Calculated properties

Crystal & Space group & System & Functional & Longest distance from Al to its first shell of neighbours [Å] & Strain normal to the (001) plane [%] \\
\hline
MgZnAl4O8 & Cm & +1.5% biaxial strain in the (001) plane & r²SCAN & 2.035 & -1.477 \\